First-principles data

PBEsol predicts that 33R-CSi (+3% biaxial strain in the (0001) plane, other dimensions held) has an energy difference ΔE with respect to the unstrained lattice of 32.98 meV per atom and a mean in-plane stress σ∥ (positive = tensile) of 15.95 GPa. r²SCAN+D3(BJ) predicts that InGaAl2O6 (R-3) (+1% uniaxial strain along [0001]) has an energy difference ΔE with respect to the unstrained lattice of 0.905 meV per atom and an applied uniaxial stress (σ > 0 for tension) of 2.777 GPa. r2SCAN predicts that rock-salt AlN (-1.5% biaxial strain in the (111) plane) has an energy difference ΔE with respect to the unstrained lattice of 9.545 meV per atom and a mean in-plane stress σ∥ (positive = tensile) of -12.42 GPa. PET-MAD-S 1.6 (machine-learned potential) predicts that GaAl3N4 (R-3m) (-3% biaxial strain in the (0001) plane) has an energy difference ΔE with respect to the unstrained lattice of 33.49 meV per atom and a mean in-plane stress σ∥ (positive = tensile) of -22.37 GPa. r2SCAN predicts that ordered BeZn0.5Hg0.5S2 (P-42m) (-1% biaxial strain in the (001) plane) has an energy difference ΔE with respect to the unstrained lattice of 1.234 meV per atom and a mean in-plane stress σ∥ (positive = tensile) of -1.099 GPa. r2SCAN predicts that BaMgOPo (P63mc) (+3% biaxial strain in the (0001) plane, other dimensions held) has an energy difference ΔE with respect to the unstrained lattice of 15.37 meV per atom and a mean in-plane stress σ∥ (positive = tensile) of 2.691 GPa. PET-MAD-S 1.6 (machine-learned potential) gives CsHSn (Ama2) (+1.5% shear strain between [010] and [100]) an energy difference ΔE with respect to the unstrained lattice of 0.139 meV per atom and a shear stress of 0.073 GPa. PBEsol gives MgNaAgSnS4 (I-4) (+2.4% uniaxial strain along [001]) an energy difference ΔE with respect to the unstrained lattice of 0.904 meV per atom and an applied uniaxial stress (σ > 0 for tension) of 0.518 GPa. MACE-MPA-0 (machine-learned potential) gives Al2FeMn (P4/mmm) (-1% biaxial strain in the (100) plane) an energy difference ΔE with respect to the unstrained lattice of 1.108 meV per atom and a mean in-plane stress σ∥ (positive = tensile) of -1.399 GPa. PET-MAD-S 1.6 (machine-learned potential) gives Mg2Zn2S3Se (Pm) (-1.6% uniaxial strain along [010]) an energy difference ΔE with respect to the unstrained lattice of 1.272 meV per atom and an applied uniaxial stress (σ > 0 for tension) of -1.167 GPa. PET-OMAD-S (machine-learned potential) predicts that zinc-blende MgTe (-2% uniaxial strain along [110]) has an energy difference ΔE with respect to the unstrained lattice of 1.152 meV per atom and an applied uniaxial stress (σ > 0 for tension) of -0.575 GPa. r²SCAN+SOC predicts that Ba3SrO4 (Pm-3m) (+4.5% shear strain between [110] and [001]) has an energy difference ΔE with respect to the unstrained lattice of 4.896 meV per atom and a shear stress of 1.715 GPa.